Computed values

crystal	space group	theory	remark	mixing energy relative to Ba2GeSe4 and Sr2GeSe4 in the P21/m structure [meV per atom]
Ba3SrGe2Se8	Pm	r2SCANh	doubtful: it includes the strain energy of another functional's geometry	-2.868